{"formula": "amorphous Al₂O₃ surface bearing 7.2 OH groups per nm²", "case": "bis(2,4-dimethylpentadienyl)ruthenium adsorbed, 2.22 nm² supercell", "xc": "r²SCAN+rVV10", "remark": "one patch of a glass that a learned potential made; the slab has a lower form", "nearest-neighbor distance from the molecule's Ru to surface H [Å]": 2.70, "adsorbate net charge from Bader analysis [e]": 0.04}
{"formula": "dried amorphous SiO2, with strained, exposed Si and 1.4 free OH per nm²", "case": "(1-ethyl-1,4-cyclohexadiene)(ethylbenzene)ruthenium adsorbed, 1.45 nm² cell", "xc": "r²SCAN+rVV10", "remark": "a lower, reacted state exists; one patch of a glass that a learned potential made; the slab has a lower form", "nearest-neighbor distance from the molecule's Ru to surface H [Å]": 2.80, "adsorbate net charge from Bader analysis [e]": 0.05}